Task: estimate the DFT-HSE06 result for the (100) surface of LaAg2Al2 (P4/nmm) (8.8 Å film).
Answer: computed energy band gap 0.0 eV

Task: estimate the DFT-HSE06 result for ordered Sc₀.₅Al₀.₅N (Pmc2₁).
Answer: computed energy band gap 2.9 eV

Task: estimate the DFT-r2SCAN result for MgHgAs (magnesium mercury arsenide) (P-1).
Answer: computed energy band gap 0.3 eV

Q: What does HSE12s give for the (11-20) facet of CrNbCN (R3m) (4.6 Å film)?
A: The computed energy band gap is 0.0 eV.

Q: What does DFT-HSE06 give for BaSrZnBi2 (Cmc21)?
A: The computed energy band gap is 0.4 eV.

Q: What does BEEF-vdW give for BaMg₂Sn₂ intermetallic (P4/nmm)?
A: The computed energy band gap is 0.0 eV.

Experimentally, bulk Ni2Si (Pnma) has a band gap of 0 eV (metallic, no gap).
Q: What does DFT-r2SCAN give for the (100) facet of dinickel silicide (Ni₂Si) (P4/nmm) (5.1 Å film)?
A: The computed energy band gap is 0.0 eV.

Task: estimate the HSEsol result for a (100) film of SrAl2Te4 (about 12 Å thick (on the ordered crystal's own axes), with S for the outermost Te).
Answer: computed energy band gap 2.8 eV

Task: estimate the DFT-HSE06 result for the (110) facet of Tl₂S₂Te (Cmc2₁) (5.9 Å film).
Answer: computed energy band gap 2.2 eV

Task: estimate the DFT-PBEsol result for the (001) facet of BaCuBSe₃ (C2/m) (7.1 Å film).
Answer: computed energy band gap 0.9 eV

Q: What does DFT (LDA) give for the (11-20) facet of BaAu₃Si (barium gold silicide) (R3m) (6.8 Å film)?
A: The computed energy band gap is 0.0 eV.

Q: What does DFT-PBEsol give for the (100) surface of ScPdCu (Cmcm) (6.4 Å film)?
A: The computed energy band gap is 0.0 eV.

Q: What does DFT-HSE06 give for W₈Ru intermetallic (I4/mmm)?
A: The computed energy band gap is 0.0 eV.

Task: estimate the DFT-HSE06 result for the (10-10) facet of CaAuSb (calcium gold antimonide) (P6₃mc) (16.1 Å film).
Answer: computed energy band gap 0.5 eV

Task: estimate the DFT-PBEsol result for CoPtSi (F-43m).
Answer: computed energy band gap 0.0 eV

Q: What does DFT-PBEsol give for the (110) facet of Sc₅ZrAu₄ intermetallic (P4/mmm) (9.3 Å film)?
A: The computed energy band gap is 0.0 eV.